Computed values

Al₅PSb₄ (I-4), at 3 GPa | HSE06 (remark: doubtful) | electron effective mass m*: 0.32 m_e
Ba₄Zr₃Te₁₀ (I4/mmm) | PBEsol | volume: 35.6 A^3/atom
CsPtO₆I (P312) | PBEsol | elastic stiffness c44: 12.31 GPa | Poisson's ratio (Hill): 0.317 | polycrystalline P-wave velocity: 3.894 km s⁻¹ | transverse acoustic velocity v_T in polycrystalline form: 2.016 km s⁻¹ | Debye temperature Θ_D from the average sound velocity: 258.2 K
AsSb₂Te₄ (R-3m) | PET-MAD-S 1.6 (machine-learned potential) (remark: doubtful: it includes the strain energy of another functional's geometry) | formation energy per atom: -0.03 eV atom⁻¹